monoclinic gallium hafnium nitride (GaHf6N3) (space group P21/m, no. 11) / r2SCAN / surface energy for the energetically favored orientation and termination: 1.60 J/m² / work function Φ for the most stable facet and termination: 4.17 eV
rhombohedral scandium indium sulfide (Sc2InS) (space group R-3m, no. 166) / r2SCAN / surface energy for the energetically favored orientation and termination: 0.82 J/m² / work function Φ for the most stable facet and termination: 3.37 eV
monoclinic Sc8C2N3 (space group C2/m, no. 12) / r2SCAN / surface energy for the energetically favored orientation and termination: 1.40 J/m² / work function Φ for the most stable facet and termination: 4.42 eV
BeSiSb2 (space group I-42d) / r2SCAN+rVV10 / surface energy for the energetically favored orientation and termination: 0.69 J/m²
orthorhombic scandium zirconium nitride (Sc3ZrN4) (space group Cmmm, no. 65) / r2SCAN / surface energy for the energetically favored orientation and termination: 1.42 J/m² / work function Φ for the most stable facet and termination: 2.08 eV
La3CuO (space group Cmcm) / r2SCAN / surface energy for the energetically favored orientation and termination: 0.66 J/m² / work function Φ for the most stable facet and termination: 2.83 eV
trigonal GeSb4Se4 (space group P-3m1, no. 164) / r2SCAN+rVV10 / surface energy for the energetically favored orientation and termination: 0.21 J/m² / work function Φ for the most stable facet and termination: 4.82 eV
Sc5ZrN4 (space group C2/m) / r2SCAN / surface energy for the energetically favored orientation and termination: 1.22 J/m² / work function Φ for the most stable facet and termination: 2.63 eV
hexagonal hafnium manganese germanide (HfMnGe) (space group P-62m, no. 189) / r2SCAN / surface energy for the energetically favored orientation and termination: 1.72 J/m² / work function Φ for the most stable facet and termination: 4.38 eV
trigonal Sb2S (space group P-3m1, no. 164) / r2SCAN+rVV10 / surface energy for the energetically favored orientation and termination: 0.24 J/m² / work function Φ for the most stable facet and termination: 4.73 eV
hexagonal Sc6RuBi2 intermetallic (space group P-62m, no. 189) / r2SCAN / surface energy for the energetically favored orientation and termination: 0.81 J/m² / work function Φ for the most stable facet and termination: 3.82 eV
Th2CN (space group R-3m) / r2SCAN / surface energy for the energetically favored orientation and termination: 0.99 J/m² / work function Φ for the most stable facet and termination: 1.77 eV
orthorhombic Y6MgFe2 intermetallic (space group Immm, no. 71) / r2SCAN / surface energy for the energetically favored orientation and termination: 0.92 J/m² / work function Φ for the most stable facet and termination: 3.24 eV
tetragonal BaPdIn6 intermetallic (space group P4/mmm, no. 123) / r2SCAN / surface energy for the energetically favored orientation and termination: 0.63 J/m²
tetragonal barium lanthanum oxide (BaLaO) (space group P4/nmm, no. 129) / r2SCAN+rVV10 / surface energy for the energetically favored orientation and termination: 0.39 J/m² / work function Φ for the most stable facet and termination: 2.91 eV
Chevrel-phase Mo3Te4 / r2SCAN / surface energy for the energetically favored orientation and termination: 0.27 J/m² / work function Φ for the most stable facet and termination: 5.07 eV
hexagonal manganese ruthenium phosphide (MnRuP) (space group P-62m, no. 189) / r2SCAN / surface energy for the energetically favored orientation and termination: 1.54 J/m²
Sc5HfN5 (space group C2/m) / r2SCAN / surface energy for the energetically favored orientation and termination: 1.37 J/m² / work function Φ for the most stable facet and termination: 2.37 eV
D019 LaAl3 / r2SCAN / surface energy for the energetically favored orientation and termination: 1.02 J/m² / work function Φ for the most stable facet and termination: 2.78 eV
La3Ni2Sn3 (space group Cmcm) / r2SCAN / surface energy for the energetically favored orientation and termination: 0.67 J/m² / work function Φ for the most stable facet and termination: 2.56 eV
C36 MgNi2 (space group P63/mmc, no. 194) / r2SCAN / surface energy for the energetically favored orientation and termination: 1.40 J/m² / work function Φ for the most stable facet and termination: 3.69 eV
rhombohedral ordered W0.875Mo0.125 (space group R-3m, no. 166) / r2SCAN / surface energy for the energetically favored orientation and termination: 3.11 J/m² / work function Φ for the most stable facet and termination: 4.55 eV
trigonal Ni5Ga6 intermetallic (space group P-3m1, no. 164) / r2SCAN / surface energy for the energetically favored orientation and termination: 1.22 J/m² / work function Φ for the most stable facet and termination: 4.66 eV
Hf3Re2Ag (space group P4/mmm) / r2SCAN / surface energy for the energetically favored orientation and termination: 1.20 J/m² / work function Φ for the most stable facet and termination: 4.18 eV